Simulation summary

Calculations on hafnium zirconate (Cmmm) with rev-vdW-DF2 yield an energy per atom referenced to the Pc structure of 49.42 meV per atom. With GGA-PBE, we obtain for MgZnO2 (P3m1) (+3% shear strain between [1-100] and [11-20]) an average nearest-neighbor distance of 1.994 Å, a d_min(Zn–first shell) of 2.005 Å and a maximum first-shell Zn–neighbour separation r_max of 2.007 Å. With DFT-LDA, we obtain for Ge3Ni4Si (Pm) ((001) plane strained biaxially by +1%) a calculated energy band gap of 0.00 eV. With revTPSS, we obtain for BaCaTi2O6 (P4mm) (on the lattice of BaSrTi2O6) a calculated energy band gap of 1.76 eV. Calculations on barium metatitanate (Amm2) (ε_biax = +1.5% in the (010) plane, all other strains zero) with GW (G0W0 from PBE) yield a calculated Eg^dir of 4.059 eV. As measured, unstrained BaTiO3 (tetragonal, P4mm) has a smallest direct gap of 3.13 eV (single crystal, 298 K, from k^2 extrapolation, optical absorption edge). With PBE0@PBE, we obtain for a freestanding sheet of Ga3SSeTe (biaxially strained in plane by +3%) a calculated energy band gap of 2.58 eV. Calculations on O6ScY3 (Cmc21) with HSE yield a calculated energy band gap of 5.39 eV. With GGA-PBE, we obtain for Ge7Si3 (R3m) an E_f of 0.02 eV per atom. Calculations on NaSe3Ta (R3c) with MS2 yield a calculated Eg^dir of 0.735 eV. Calculations on GeSb2Se4 (R-3m) with rVV10 yield a V/N of 26.0 Å³ per atom. Calculations on O3Sn2Zn (P4/nmm) with GGA-PBE yield a calculated energy band gap of 0.00 eV. Calculations on AlCoRuTa (Pmmm) (in the TaRuIrCo lattice) with LDA (VWN) yield a net magnetic moment μ of 0.00 Bohr magnetons per atom. Calculations on N2TiW (R-3m) (at 3 GPa) with GGA-PBEsol yield a DOS near EF (about ±0.2 eV) of 0.512 states/eV per atom. With DFT-LDA, we obtain for Al3As5In3P (P3m1) a bulk modulus B of 69 GPa. With GGA-PBE, we obtain for a freestanding sheet of tin(IV) oxide (uniaxial strain of -1% in the sheet plane, transverse to the shortest primitive vector) an electron affinity χ of 5.73 eV. Calculations on Al2GaInO6 (Cm) ((100) plane strained biaxially by +1.5%) with PBE+D3(BJ) yield an electron effective mass m* of 0.30 mₑ.